An O atom (bonded to 2 In and 2 Zn; 3.43 Å from the defect) at interstitial H (charge +1; as a hydroxyl; nearest metals Zn at 2.4 Å, In at 2.6 Å, In at 2.7 Å, Ga at 2.9 Å and In at 3.4 Å) in amorphous InGaZnO4 with a low mass density of 5.53 g cm⁻³ was studied in HSE06 on r²SCAN geometries (remark: such values missed their lab check; a learned potential made the glass; includes a lasting rearrangement of the glass), where its nuclear quadrupole coupling constant C_Q of ¹⁷O equals -1.35 MHz.